crystal, symmetry, system, functional, remark, E_int of the pair (< 0 for attraction) [eV]
RhAl₁₁O₁₈, P1, middle dopant pair, PET-OMat-S (machine-learned potential), "doubtful: the cells may differ in a second way, such as a distortion that only some of them made, so their differences needn't come from the stated change", 1.542
Y7TaIr6Au2, I4/mmm, middle pair, r2SCAN+SOC, doubtful: it includes the strain energy of another functional's geometry, -0.005
Y7PbN8, Fmmm, close pair, HSE06, doubtful: it includes the strain energy of another functional's geometry, -0.003
Fe₂₅Al₂, I4/mmm, middle dopant pair, CHGNet 0.3.0 (machine-learned potential), "doubtful: the cells may differ in a second way, such as a distortion that only some of them made, so their differences needn't come from the stated change", -0.073
Zn₄Mg₂S₅N, Cm, middle dopant pair, GGA-PBEsol, -, -0.190
SnAl₇Ag₈, Cm, two solute atoms far from each other, r²SCAN, doubtful, -0.244
Ni₂Zr₆Si₅Ge, P1, dopants on nearby sites, CHGNet 0.3.0 (machine-learned potential), -, -0.048
Zn₁₁MgY, P1, dopants on nearby sites, MACE-MPA-0 (machine-learned potential), "doubtful: the cells may differ in a second way, such as a distortion that only some of them made, so their differences needn't come from the stated change", 0.075